Simulation summary

Q: What does PBEsol give for GaZn11Mn in Cm (remark: doubtful: the cell and its end members may not have kept one structure)?
A: The E_mix (ref. MnGa12 and MnZn12, both Im-3) is -10.59 meV per atom.